Computed values

compound & symmetry & system & method & remark & result \\
\hline
bcc wolfram & - & uniaxial ε_[110] = -1.5%, ε_⊥ = 0 & EAM (force field) & - & strain energy per atom 5.903 meV atom⁻¹; uniaxial stress (+ tensile, − compressive) -8.280 GPa \\
hexagonal Zr₅Sb₄ & P6₃/mcm, hexagonal & -3% equibiaxial strain in (112̄0) & r2SCAN meta-GGA & doubtful & strain energy per atom 25.68 meV atom⁻¹ \\
CdZn2SeTe2 & P3m1 & +0.75% uniaxial strain along [11-20] & r2SCAN meta-GGA & - & strain energy per atom 0.198 meV atom⁻¹; uniaxial stress (+ tensile, − compressive) 0.384 GPa \\
tetragonal AgCuPS₄ & I4̄, tetragonal & +1.5% (001) biaxial strain, out-of-plane dimension fixed & DFT (PBEsol) & - & strain energy per atom 2.387 meV atom⁻¹; average of the two in-plane principal stresses (tension taken as positive) 1.343 GPa \\
Na2ZrSeO6 & R-3 & +2% biaxial strain in the (0001) plane & PET-OMat-S (machine-learned potential) & - & strain energy per atom 7.687 meV atom⁻¹; average of the two in-plane principal stresses (tension taken as positive) 5.300 GPa \\
TaCo2Al & Fm-3m & -2% biaxial strain in the (110) plane & DFT (PBEsol) & doubtful & strain energy per atom 14.36 meV atom⁻¹ \\
Sc2ZnSb4 & P-4m2 & +1.6% biaxial strain in the (001) plane & DFT (PBEsol) & doubtful & strain energy per atom 3.555 meV atom⁻¹ \\
monoclinic H₆InGaN₂F₆ & Cm, monoclinic & -2% equibiaxial strain in (001) & PET-OMat-S+D3(BJ) (machine-learned potential) & - & strain energy per atom 1.805 meV atom⁻¹; average of the two in-plane principal stresses (tension taken as positive) -1.409 GPa \\
NaS & Cmce & +1.5% shear strain between [100] and [010] & PET-OMAD-S (machine-learned potential) & doubtful: it relaxed to a cell whose proportions differ from the given one's by over 8% & strain energy per atom 0.234 meV atom⁻¹; shear stress component 0.230 GPa \\
rhombohedral HgZn₄S₂Te₃ & R3m, rhombohedral & +1% (0001) biaxial strain, out-of-plane dimension fixed & PET-OMAD-S (machine-learned potential) & - & strain energy per atom 1.693 meV atom⁻¹; average of the two in-plane principal stresses (tension taken as positive) 1.069 GPa \\
orthorhombic Fe₁₃Ni & Amm2, orthorhombic & +1.5% (100) biaxial strain, out-of-plane dimension fixed & PET-OMat-S (machine-learned potential) & - & strain energy per atom 5.736 meV atom⁻¹; average of the two in-plane principal stresses (tension taken as positive) 5.499 GPa \\
DyAgCu4 & F-43m & -1% biaxial strain in the (111) plane & PET-OMat-S (machine-learned potential) & - & strain energy per atom 1.375 meV atom⁻¹; average of the two in-plane principal stresses (tension taken as positive) -1.483 GPa \\
orthorhombic lanthanum orthotantalate & - & +0.75% shear, axes [001] and [100] & r2SCAN meta-GGA & - & strain energy per atom 0.253 meV atom⁻¹; shear stress component 0.783 GPa \\
monoclinic Ni₅Ge & C2/m, monoclinic & -1% equibiaxial strain in (100) & PET-OMat-S (machine-learned potential) & - & strain energy per atom 2.194 meV atom⁻¹; average of the two in-plane principal stresses (tension taken as positive) -3.182 GPa \\
orthorhombic Ba₂CuO₃ & Immm, orthorhombic & ε_[010] = +1.2%, uniaxial & PET-OMAD-S (machine-learned potential) & - & strain energy per atom 0.685 meV atom⁻¹; uniaxial stress (+ tensile, − compressive) 1.213 GPa \\
LaPdSi2 & Cmcm & +0.75% biaxial strain in the (001) plane & HSE06 hybrid DFT & - & strain energy per atom 1.127 meV atom⁻¹; average of the two in-plane principal stresses (tension taken as positive) 1.242 GPa \\